| formula | system | functional | remark | binding energy Eb of the carbon 1s level with respect to the vacuum level of the surface without adsorbates (calibrated to one measured line) [eV] |
|---|---|---|---|---|
| a-SiO2 with CH3 bonded to surface Si at 4.1 groups/nm² | C atom (in CH2O2; bonded to H and 2 O, and to C of the surface) of reacted HCOOH (turned into C2H5O2 (with CH3 from the slab, on Si)), surface coverage 0.69 nm⁻² | r2SCAN ΔSCF on r2SCAN+rVV10 geometries | its lab check passed, but had no case like this; one small patch, and a learned potential made the glass; other products may be lower | 293.25 |